DFT results

## amorphous Ga-Zn-O with Ga:Zn = 1:5, Zn atom (bonded to 4 O; 3.81 Å from the defect) at an O vacancy holding one H (charge +1; as H on metal; the missing O was bonded to 4 Zn; nearest metals Zn at 1.6 Å, Zn at 2.0 Å, Zn at 2.1 Å, Zn at 2.9 Å and Zn at 3.5 Å)
DFT-r2SCAN results
remark: such values missed their lab check; a learned potential made the glass
⁶⁷Zn quadrupolar coupling constant C_Q: 28.1 MHz
η (EFG): 0.41